## cobalt silicide (Co3Si) [P6_3/mmc], Pb dopant on a Co site, site fraction 1/18
DFT-r2SCAN results
density of states within about 0.4 eV of the Fermi level: 1.076 states/eV per atom

## PdBaGeSi2 [I4mm]
DFT-HSE06 results
density of states within about 0.4 eV of the Fermi level: 0.305 states/eV per atom

## RuNi5 intermetallic [Pmmn], (010) surface, slab thickness = 11.2 Å
r²SCAN+rVV10 results
surface energy: 2.76 J/m2

## Sc2Zr2Ti3MnP4 [Cmm2]
DFT-r2SCAN results
formation energy: -1.12 eV/atom

## Y3Ca3P3TeS2 [Cm]
DFT-r2SCAN results
hole mass (harmonic mean over directions): 0.595 m_e
shear modulus (Hill average): 45.82 GPa
Young's modulus (Hill average): 111.4 GPa
energy of mixing from CaYPTe and CaYPS in the R3m structure: 24.41 meV/atom
Poisson's ratio (Hill average): 0.216
longitudinal speed of sound in a polycrystal: 5.803 km/s

## Ca2Ni2GaC [Immm], neutral C vacancy, 24-atom cell
DFT-r2SCAN results
mean outward shift of the defect site's first shell of neighbours: -0.027 Å
largest shift of a host atom: 0.027 Å

## CoAs2O6 [P-31m], (11-20) surface, slab thickness = 4.8 Å
DFT-r2SCAN results
remark: not the ground state
surface energy: 1.22 J/m2

## PdLaGeN [P4/nmm]
PBEsol+DMFT results
largest lasting moment of a d shell in the paramagnet: 0.013 μB
largest instantaneous moment of a d shell: 0.738 μB
mass enhancement of the quasiparticles: 1.011